compound	case	functional	remark	relative energy (wurtzite film = 0) [meV per formula unit]
flat-layered hexagonal phase of AlN, with out-of-plane buckling not allowed	epitaxially strained to the (0001) plane of the wurtzite phase at 0% biaxial strain	r²SCAN	not checked against measurements	440.3
layered hexagonal GaN alloyed with Y (16.7% of the cation sublattice), flat layers imposed	film constrained in plane to the (0001) net of the wurtzite phase, equibiaxial strain -2%, alloy modeled by one Ga40Y8N48 SQS	DFT-LDA	not checked against measurements	527.0
layered hexagonal GaN alloyed with Sc (25% of the cation sublattice), flat layers imposed	film constrained in plane to the (0001) net of the wurtzite phase, equibiaxial strain +2%, alloy modeled by one Ga36Sc12N48 SQS	DFT-LDA	not checked against measurements	270.0
layered hexagonal AlN alloyed with B (8.33% of the cation sublattice), flat layers imposed	film constrained in plane to the (0001) net of the wurtzite phase, equibiaxial strain 0%, alloy modeled by one Al44B4N48 SQS	DFT-LDA	not checked against measurements	385.6
layered hexagonal AlN alloyed with Gd (8.33% of the cation sublattice), flat layers imposed	film constrained in plane to the (0001) net of the wurtzite phase, equibiaxial strain +2%, alloy modeled by one Al44Gd4N48 SQS	HSE06 on r²SCAN+rVV10 geometries	not checked against measurements	286.3
layered hexagonal GaN alloyed with In (33.3% of the cation sublattice), flat layers imposed	film constrained in plane to the (0001) net of the wurtzite phase, equibiaxial strain +2%, alloy modeled by one Ga32In16N48 SQS	r²SCAN+rVV10	not checked against measurements	424.5
layered hexagonal Al0.75Sc0.25N alloyed with B (8.33% of the cation sublattice), flat layers imposed	film constrained in plane to the (0001) net of the wurtzite phase, equibiaxial strain +1%, alloy modeled by one Al32Sc12B4N48 SQS	HSE06 on r²SCAN+rVV10 geometries	not checked against measurements	173.9
layered hexagonal GaN alloyed with Gd (8.33% of the cation sublattice), flat layers imposed	film constrained in plane to the (0001) net of the wurtzite phase, equibiaxial strain -2%, alloy modeled by one Ga44Gd4N48 SQS	r²SCAN	not checked against measurements	570.5
flat-layered hexagonal phase of GaN, with out-of-plane buckling not allowed	epitaxially strained to the (0001) plane of the wurtzite phase at -1% biaxial strain	r²SCAN+rVV10	not checked against measurements	642.7
layered hexagonal AlN alloyed with Sc (8.33% of the cation sublattice), flat layers imposed	film constrained in plane to the (0001) net of the wurtzite phase, equibiaxial strain -2%, alloy modeled by one Al44Sc4N48 SQS	GGA-PBEsol	not checked against measurements	504.6
layered hexagonal AlN alloyed with Sc (33.3% of the cation sublattice), flat layers imposed	film constrained in plane to the (0001) net of the wurtzite phase, equibiaxial strain 0%, alloy modeled by one Al32Sc16N48 SQS	r²SCAN	not checked against measurements	240.9
layered hexagonal Al0.75Sc0.25N alloyed with Y (16.7% of the cation sublattice), flat layers imposed	film constrained in plane to the (0001) net of the wurtzite phase, equibiaxial strain +1%, alloy modeled by one Al28Sc12Y8N48 SQS	HSE06 on r²SCAN+rVV10 geometries	not checked against measurements	181.4
layered hexagonal (held flat) AlN with La on 8.33% of the cation sites	clamped to the wurtzite phase's (0001) plane at -2% biaxial strain, one quasi-random Al44La4N48 cell	GGA-PBEsol	not checked against measurements	522.7
layered hexagonal Al0.75Sc0.25N alloyed with Y (8.33% of the cation sublattice), flat layers imposed	film constrained in plane to the (0001) net of the wurtzite phase, equibiaxial strain 0%, alloy modeled by one Al32Sc12Y4N48 SQS	r²SCAN+rVV10	not checked against measurements	274.9
layered hexagonal GaN alloyed with Lu (16.7% of the cation sublattice), flat layers imposed	film constrained in plane to the (0001) net of the wurtzite phase, equibiaxial strain -1%, alloy modeled by one Ga40Lu8N48 SQS	GGA-PBEsol	not checked against measurements	481.0
layered hexagonal AlN alloyed with B (16.7% of the cation sublattice), flat layers imposed	film constrained in plane to the (0001) net of the wurtzite phase, equibiaxial strain +2%, alloy modeled by one Al40B8N48 SQS	GGA-PBEsol	not checked against measurements	273.0
layered hexagonal GaN alloyed with B (8.33% of the cation sublattice), flat layers imposed	film constrained in plane to the (0001) net of the wurtzite phase, equibiaxial strain -1%, alloy modeled by one Ga44B4N48 SQS	GGA-PBEsol	not checked against measurements	503.4
layered hexagonal (held flat) GaN with Sc on 50% of the cation sites	clamped to the wurtzite phase's (0001) plane at +1% biaxial strain, one quasi-random Ga24Sc24N48 cell	DFT-LDA	not checked against measurements	102.6
layered hexagonal AlN alloyed with Y (16.7% of the cation sublattice), flat layers imposed	film constrained in plane to the (0001) net of the wurtzite phase, equibiaxial strain +3%, alloy modeled by one Al40Y8N48 SQS	r²SCAN+rVV10	not checked against measurements	222.4
layered hexagonal GaN alloyed with La (16.7% of the cation sublattice), flat layers imposed	film constrained in plane to the (0001) net of the wurtzite phase, equibiaxial strain +2%, alloy modeled by one Ga40La8N48 SQS	HSE06 on r²SCAN+rVV10 geometries	not checked against measurements	393.7
layered hexagonal AlN alloyed with In (8.33% of the cation sublattice), flat layers imposed	film constrained in plane to the (0001) net of the wurtzite phase, equibiaxial strain +1%, alloy modeled by one Al44In4N48 SQS	GGA-PBEsol	not checked against measurements	363.0
layered hexagonal AlN alloyed with Sc (50% of the cation sublattice), flat layers imposed	film constrained in plane to the (0001) net of the wurtzite phase, equibiaxial strain +2%, alloy modeled by one Al24Sc24N48 SQS	r²SCAN	not checked against measurements	28.8
layered hexagonal GaN alloyed with La (8.33% of the cation sublattice), flat layers imposed	film constrained in plane to the (0001) net of the wurtzite phase, equibiaxial strain +3%, alloy modeled by one Ga44La4N48 SQS	GGA-PBEsol	not checked against measurements	367.5
layered hexagonal GaN alloyed with La (33.3% of the cation sublattice), flat layers imposed	film constrained in plane to the (0001) net of the wurtzite phase, equibiaxial strain +1%, alloy modeled by one Ga32La16N48 SQS	GGA-PBEsol	not checked against measurements	284.4